formula, symmetry, method, remark, mixing energy relative to SnSiGe2 and SnSiC2 in the Imm2 structure [meV per atom]
Sn2Si2Ge3C, Cm, PET-MAD-S 1.6 (machine-learned potential), doubtful: the cell and its end members may not have kept one structure, 162.7